Simulation summary

formula & symmetry & system & method & tensile surface stress averaged over directions [N/m] \\
\hline
(0 1 0)-oriented AlBiBa$_{2}$S$_{5}$ surface & Pnma & terminated by Ba over S & r2SCAN+rVV10 & 0.1 \\
(0 0 1)-oriented V$_{2}$Ta$_{2}$C$_{3}$ surface & C2/m & terminated by V over C & r2SCAN & 1.9 \\
LaRh3 & R-3m & (10-11) surface, ending in half a plane of La over Rh & r2SCAN & 2.7 \\
(1 1 0)-oriented HgHo surface & Pm$\bar{3}$m & terminated by HgHo over HgHo & r2SCAN & 1.4 \\